a-SiC:H with 42 at.% H (modeled as Si40C44H60), reaction Si-CH3 + H2 → Si-H + CH4 of one molecule with one Si-CH3 bond, at one 1.88 Å bond picked as typical, with the attacked Si bonded to 4 C, and the leaving C to 3 H and 1 Si at angles of 106°, 108° and 120° to the bond by r2SCAN+rVV10 (remark: the glass is a bond-switching model) => zero-point correction to the energy of the molecule beside the bond before it reacts (relative to the free gas and the empty glass) 0.10 eV, zero-point correction to the reaction energy (from the free gas and the empty glass, with the by-product removed to the gas) 0.17 eV
β-Si3N4(0001) with 6.0 Cl and 6.0 NH per nm², band of the antisymmetric Si-N stretch of NH bonded to two Si (mixed with the bend of NH bonded to two Si; motion of the slab's own bonds; 9 modes per cell), 1.5 nm² cell by r2SCAN+rVV10 => mean length of the stretching bonds 1.692 Å, Cartesian force constant between the bond's two atoms (along the bond) 22.7 eV/Å², share of the named motion in the band 61 %
bare (111)-oriented copper surface, Zn atom (bonded to 2 Cl, and to 3 Cu of the surface) of intact adsorbed ZnCl2, coverage 1.14 per nm² by r2SCAN+rVV10 (remark: at best metastable, as a reacted form is lower) => bond length Zn-Cl 2.30 Å, shortest bond length Zn-Cu (to the surface) 2.43 Å, longest bond length Zn-Cu (to the surface) 2.48 Å, height above the adsorbate-free surface's top heavy atom 1.9 Å
Sc-doped wurtzite AlN with Sc on 41.7% of cation sites, (0001) film at -2% biaxial strain, one quasi-random Al28Sc20N48 cell by DFT (PBEsol) (remark: the same calculation in r2SCAN+rVV10 missed its lab check) => electromechanical coupling kt² 16.7 %